Computed values

With r2SCAN+D3(BJ), we obtain for the (1 0 0) facet of C3HfSi2 (space group Imm2) (9.6 Å film) an IP of 4.5 eV.
With HSEsol, we obtain for the (1 1 1) facet of Cl6Rb2Re (space group Fm-3m) (11.5 Å film) (remark: not the ground state; doubtful: it includes the strain energy of another functional's geometry) a surface formation energy of 0.1 J/m2.
With DFT (LDA), we obtain for Cd_Au in AgAuMg2 (space group Fm-3m) (1 in 16) an electronic DOS in a window of about ±0.4 eV centered on the Fermi energy of 0.286 states/eV per atom.
With DFT-r2SCAN, we obtain for ordered ScSe0.2S0.8 (space group R-3m) an electronic DOS in a window of about ±0.4 eV centered on the Fermi energy of 0.547 states/eV per atom.
With DFT-PBEsol, we obtain for ordered In2.5Ga0.5N2Sb (space group Cm) (remark: doubtful: this method may have relaxed the cell to another structure than the given one) an electronic DOS in a window of about ±0.4 eV centered on the Fermi energy of 0.215 states/eV per atom.
With DFT-PBEsol, we obtain for the (11-20) surface of Rb2NaMnH6 (space group P-3m1) (8.9 Å film) a theoretical E_gap of 0.0 eV.
Calculations on AtI7Pb4 (space group Cm) with rVV10 yield a conduction-band effective mass of 0.29 m_e.
Calculations on the (1 0 0) facet of BiO2Tb2 (space group I4/mmm) (5.8 Å film) with DFT-PBEsol yield a surface formation energy of 1.0 J/m2.
With DFT-HSE06, we obtain for the (1 0 0) facet of Ca2Ni (space group Cmcm) (8.3 Å film) an electron work function of 2.7 eV.
Calculations on W substituting for Nb in NbCo4Ni (space group F-43m) (1 in 4) with AM05 yield an electronic DOS in a window of about ±0.4 eV centered on the Fermi energy of 1.508 states/eV per atom, a spin polarization ratio near the Fermi energy of -53.52 %, a total spin moment per cell of 16.18 μB and a largest on-site spin moment of 1.062 μB.
With rev-vdW-DF2, we obtain for Te_Mg in ilmenite-type GeMgO3 (1 in 8) a theoretical E_LUMO − E_HOMO of 0.959 eV.
With vdW-DF3-opt1, we obtain for the (1 1 0) facet of Nb2RuTa2 (space group I4/mmm) (9.0 Å film) an electronic DOS in a window of about ±0.2 eV centered on the Fermi energy of 1.016 states/eV per atom.
With vdW-DF-cx, we obtain for Na_Li in Li2Se3Sn2 (space group P-1) (1 in 10) a theoretical E_LUMO − E_HOMO of 0.047 eV.
Calculations on CuCo2Te4 (space group I41/amd) with DFT-HSE06 yield an electronic DOS in a window of about ±0.4 eV centered on the Fermi energy of 0.246 states/eV per atom.
Calculations on AuSnSb (space group Pbca) with PET-OMAD-S (machine-learned potential) (remark: without LO-TO splitting) yield a highest-frequency Γ mode without LO–TO splitting of 170 1/cm.
Calculations on Al2Ti3 (space group R-3m) with PBEsol+DMFT yield a maximum dynamically screened moment of a d shell in the paramagnetic state of 0.346 μB and a max. instantaneous d moment of 1.683 μB.